Simulation summary

Formula	Symmetry	System	Functional	Remark	Result
SnGe	P63/mmc	-	RPBE	doubtful	total DOS at the Fermi energy 0.461 states/eV per atom; mean carrier speed at the Fermi energy 10.44 10⁵ m/s
Cu7Zn	P2/m	-0.8% biaxial strain in the (001) plane	PW91	-	total DOS at the Fermi energy 0.290 states/eV per atom
ordered PtGe0.5Si0.5	#31	-	PBE	-	total DOS at the Fermi energy 0.224 states/eV per atom
WTaS2Te2	#156	-	PBE+D3(BJ)	-	total DOS at the Fermi energy 0.779 states/eV per atom
barium titanium niobium selenide (Ba2TiNbSe6)	#164	on the lattice of Ba2TiNbS6	PBEsol	doubtful	total DOS at the Fermi energy 0.177 states/eV per atom
Ni6BGa2	#189	on the lattice of Ni6BSi2	rVV10	-	total DOS at the Fermi energy 0.657 states/eV per atom
Au-Bi compound AuBi4	#125	on the lattice of PtBi4	r2SCAN	-	total DOS at the Fermi energy 0.515 states/eV per atom
Tl2TaNbS5O	#47	at 2 GPa	SCAN	doubtful	total DOS at the Fermi energy 0.173 states/eV per atom